First-principles data

With ωB97M-V//ωB97X-D3(BJ), we obtain for the gas-phase addition Mo((CH3)3CN)2(N(CH3)2)2 + SiH4 → MoH(SiH3NC(CH3)3)((CH3)3CN)(N(CH3)2)2 (remark: not checked against measurements) a reaction enthalpy at 298 K of -9.9 kJ/mol, a Gibbs energy of reaction at 100 °C and 1 bar of 66.8 kJ/mol, a Gibbs energy of reaction at 200 °C and 1 bar of 86.0 kJ/mol, a Gibbs energy of reaction at 300 °C and 1 bar of 104.7 kJ/mol and a Gibbs energy of reaction at 400 °C and 1 bar of 123.1 kJ/mol.

Calculations on the gas-phase ligand exchange Ti(CH3)Cl3 + AlCl3 → TiCl4 + Al(CH3)Cl2 with PBE0-D3(BJ)//ωB97X-D3(BJ) (remark: not checked against measurements) yield a reaction enthalpy at 298 K of -20.2 kJ/mol.

With CCSD(T)//ωB97X-D3(BJ) (ωB97X-V for some structures), we obtain for the gas-phase oxidative addition of PH$_3$ to Ru(C$_6$H$_6$) to form RuH(C$_6$H$_6$)(PH$_2$) (remark: the same calculation in ωB97M-V missed its lab check on transition metals' reaction enthalpies) a reaction enthalpy at 298 K of -243.3 kJ/mol.

With ωB97M-V//ωB97X-D3(BJ), we obtain for the gas-phase ligand-exchange reaction RuH$_2$(O)F$_2$ + SiH$_4$ → RuH$_3$(O)F + SiH$_3$F (remark: not checked against measurements; a species has a lower, rearranged form) a reaction enthalpy at 298 K of -157.3 kJ/mol, a Gibbs energy of reaction at 100 °C and 1 bar of -162.4 kJ/mol, a Gibbs energy of reaction at 200 °C and 1 bar of -163.7 kJ/mol, a Gibbs energy of reaction at 300 °C and 1 bar of -164.8 kJ/mol and a Gibbs energy of reaction at 400 °C and 1 bar of -166.0 kJ/mol.

Calculations on the gas-phase ligand exchange via proton transfer SnCl4 + (CH3)2NNH2 → Sn(CH3N(CH3)NH)Cl3 + HCl with PBE0-D3(BJ)//ωB97X-D3(BJ) yield a reaction enthalpy at 298 K of 59.8 kJ/mol.

With PW6B95-D3(BJ)//ωB97X-D3(BJ), we obtain for the gas-phase ligand exchange Cu(dmap)2 + AlH(CH3)2 → CuH(dmap) + Al(dmap)(CH3)2 (dmap: 1-dimethylamino-2-propoxide) (remark: not checked against measurements) a reaction enthalpy at 298 K of -89.4 kJ/mol.

With ωB97M-V//ωB97X-D3(BJ), we obtain for the gas-phase formation of Rh(SiHCl2)(PF3)2 and HCl from RhCl(PF3)2 and SiH2Cl2 by silylation (remark: not checked against measurements; an atom bridges the metal and another atom in the product) a reaction enthalpy at 298 K of 1.0 kJ/mol, a Gibbs energy of reaction at 100 °C and 1 bar of 8.8 kJ/mol, a Gibbs energy of reaction at 200 °C and 1 bar of 11.4 kJ/mol, a Gibbs energy of reaction at 300 °C and 1 bar of 13.9 kJ/mol and a Gibbs energy of reaction at 400 °C and 1 bar of 16.3 kJ/mol.

Calculations on the gas-phase protolysis Sn(CH3)2(OH)2 + H2O → Sn(CH3)(OH)3 + CH4 with r2SCAN-D4//ωB97X-D3(BJ) yield a reaction enthalpy at 298 K of -53.4 kJ/mol.

Calculations on the gas-phase formation of W(OH)4Cl2 and HCl from W(OH)3Cl3 and H2O by protonolysis with PW6B95-D3(BJ)//ωB97X-D3(BJ) (remark: the same calculation in ωB97M-V missed its lab check on transition metals' reaction enthalpies) yield a reaction enthalpy at 298 K of -0.6 kJ/mol.

Calculations on the gas-phase protolysis Ti(N(CH3)2)4 + (CH3)3CNH2 → Ti((CH3)3CNH)(N(CH3)2)3 + HN(CH3)2 with ωB97M-V//ωB97X-D3(BJ) (remark: this method missed its lab check on transition metals' reaction enthalpies) yield a reaction enthalpy at 298 K of 2.4 kJ/mol, a Gibbs energy of reaction at 100 °C and 1 bar of 5.1 kJ/mol, a Gibbs energy of reaction at 200 °C and 1 bar of 5.9 kJ/mol, a Gibbs energy of reaction at 300 °C and 1 bar of 6.8 kJ/mol and a Gibbs energy of reaction at 400 °C and 1 bar of 7.7 kJ/mol.

Calculations on the insertion Nb(CH$_3$)$_3$Cl$_2$(g) + SiF$_2$(g) → Nb(SiF$_2$CH$_3$)(CH$_3$)$_2$Cl$_2$(g) with PBE0-D3(BJ)//ωB97X-D3(BJ) (remark: the same calculation in ωB97M-V missed its lab check on transition metals' reaction enthalpies) yield a reaction enthalpy at 298 K of -174.9 kJ/mol.

With PBE0-D3(BJ)//ωB97X-D3(BJ), we obtain for the gas-phase reaction Hf(CH3O)(MeCp)2(CH3) + Si(NH2)4 → Hf(CH3O)(MeCp)(CH3)(NH2) + Si(NH2)3(cyclo[C(CH3)CHCHCHCH]) (second reactant: a molecular model of an amino group; surface modeled: silicon nitride) (remark: not checked against measurements) a reaction enthalpy at 298 K of 130.9 kJ/mol.

With PBE0-D3(BJ)//ωB97X-D3(BJ), we obtain for the gas-phase ligand exchange PtH(MeCp)(CH3)2 + SiH4 → PtH2(MeCp)(CH3) + SiH3CH3 (remark: not checked against measurements) a reaction enthalpy at 298 K of -62.9 kJ/mol.

Calculations on the gas-phase ligand-exchange reaction Nb(CH$_3$)$_3$Cl$_2$ + BH$_3$ → NbH(CH$_3$)$_2$Cl$_2$ + BH$_2$CH$_3$ with r2SCAN-D4//ωB97X-D3(BJ) (remark: not checked against measurements) yield a reaction enthalpy at 298 K of -25.5 kJ/mol.

With PW6B95-D3(BJ)//ωB97X-D3(BJ), we obtain for the gas-phase oxygen transfer Rh(Me-amd)(CO)2 + N2O → RhO(Me-amd)(CO)2 + N2 (Me-amd: N,N'-dimethylacetamidinate) (remark: the same calculation in ωB97M-V missed its lab check on transition metals' reaction enthalpies; a species has a lower, rearranged form) a reaction enthalpy at 298 K of 66.1 kJ/mol.

Calculations on the abstraction reaction Zn(C$_2$H$_5$)$_2$ + NH$_2$ → Zn(C$_2$H$_4$)(C$_2$H$_5$) + NH$_3$ in the gas phase with PW6B95-D3(BJ)//ωB97X-D3(BJ) yield a reaction enthalpy at 298 K of -62.5 kJ/mol.

With ωB97M-V//ωB97X-D3(BJ), we obtain for the gas-phase silylation Ti(CH3)Cl3 + SiH2Cl2 → Ti(SiHCl2)Cl3 + CH4 (remark: not checked against measurements) a reaction enthalpy at 298 K of 0.0 kJ/mol, a Gibbs energy of reaction at 100 °C and 1 bar of 9.1 kJ/mol, a Gibbs energy of reaction at 200 °C and 1 bar of 13.3 kJ/mol, a Gibbs energy of reaction at 300 °C and 1 bar of 17.9 kJ/mol and a Gibbs energy of reaction at 400 °C and 1 bar of 22.7 kJ/mol.

With PBE0-D3(BJ)//ωB97X-D3(BJ), we obtain for the gas-phase oxidative addition Cu(acac) + N2H4 → Cu(acac)(NH2)2 (acac: acetylacetonate) (remark: the same calculation in ωB97M-V missed its lab check on transition metals' reaction enthalpies) a reaction enthalpy at 298 K of -45.0 kJ/mol.

Calculations on the gas-phase protolysis Hf(N(CH3)2)3Cp + N2H4 → Hf(N(CH3)2)3(NH2NH) + CpH with r2SCAN-D4//ωB97X-D3(BJ) (remark: the same calculation in ωB97M-V missed its lab check on transition metals' reaction enthalpies) yield a reaction enthalpy at 298 K of 49.9 kJ/mol.

With CCSD(T)//ωB97X-D3(BJ), we obtain for the reaction of MoOF$_4$ with SiH$_2$Cl$_2$ to form MoO(SiHCl$_2$)F$_3$ and HF in the gas phase (remark: not checked against measurements) a reaction enthalpy at 298 K of 86.3 kJ/mol.

Calculations on the gas-phase protolysis HfHF3 + H2 → HfH2F2 + HF with ωB97M-V//ωB97X-D3(BJ) (remark: this method missed its lab check on transition metals' reaction enthalpies) yield a reaction enthalpy at 298 K of 217.8 kJ/mol, a Gibbs energy of reaction at 100 °C and 1 bar of 208.8 kJ/mol, a Gibbs energy of reaction at 200 °C and 1 bar of 206.6 kJ/mol, a Gibbs energy of reaction at 300 °C and 1 bar of 204.5 kJ/mol and a Gibbs energy of reaction at 400 °C and 1 bar of 202.5 kJ/mol.

With PBE0-D3(BJ)//ωB97X-D3(BJ), we obtain for the protonolysis reaction TiHF$_3$(g) + H$_2$(g) → TiH$_2$F$_2$(g) + HF(g) (remark: the same calculation in ωB97M-V missed its lab check on transition metals' reaction enthalpies) a reaction enthalpy at 298 K of 203.4 kJ/mol.

Calculations on the gas-phase CpH elimination InCp + CH$_3$OH → In(CH$_3$O) + HCp with PW6B95-D3(BJ)//ωB97X-D3(BJ) yield a reaction enthalpy at 298 K of 77.2 kJ/mol.

With PBE0-D3(BJ)//ωB97X-D3(BJ), we obtain for the abstraction B(CH$_3$)$_3$(g) + O(g) → B(CH$_2$)(CH$_3$)$_2$(g) + OH(g) a reaction enthalpy at 298 K of -33.2 kJ/mol.